| Crystal | System | Functional | Remark | Result |
|---|---|---|---|---|
| otherwise clean Ge(001)-2×1 | reaction PHC(CH3)3* → PC(CH3)3* + H* (decomposition of an adsorbed fragment; the group's H moves to a surface Ge atom that is three or more bonds from its site, and its P atom bonds to a surface Ge atom that is two bonds from its site) at the two atoms of one dimer (Ge-PHC(CH3)3 and Ge-H), 2.56 nm² cell | transition-state theory on rev-vdW-DF2//r2SCAN+rVV10 | r2SCAN+rVV10 missed its lab check on barriers | log10 of the rate constant of crossing the barrier in s⁻¹ (300 °C) 2.5; log10 of the rate constant of crossing the barrier in s⁻¹ (400 °C) 4.0; log10 of the rate constant of crossing the barrier in s⁻¹ (500 °C) 5.2 |
| gaseous SnH2(OH2) | name: aquadihydridotin | binary-encounter-Bethe (BEB) theory on G0W0 levels//ωB97X-D3(BJ) | not checked against measurements | total electron-impact ionization cross section at 70 eV 8.20 Å²; total electron-impact ionization cross section at 100 eV 7.59 Å²; total electron-impact ionization cross section at 200 eV 5.67 Å²; total electron-impact ionization cross section at 500 eV 3.20 Å²; total electron-impact ionization cross section at 1000 eV 1.91 Å² |